DFT results

Crystal & Case & Functional & Remark & Bader charge of Ti (ground state) [e] \\
\hline
amorphous HfO$_2$ capacitor with TiN(001) electrodes and 5.2 excess O atoms per nm² & Ti atom (bonded to 5 N at 2.05 to 2.16 Å and 1 Cl at 2.43 Å; bonded to the added Cl; in the electrode's outer plane) at interstitial Cl (2.3 Å into the amorphous HfO2 from the electrode's outer plane) in a stack & DFT (r2SCAN) & one small model of the interface; the stack has a lower, rebuilt form; includes a wider rearrangement of the stack & 1.99 \\